Simulation summary

1. Na₅LiSb₂ (P4/mmm, tetragonal): PET-OMat-S+D3(BJ) (machine-learned potential) (remark: doubtful: the cell and its end members may not have kept one structure) E_mix (ref. Li₃Sb and Na₃Sb, both Fm-3m) 65.85 meV atom⁻¹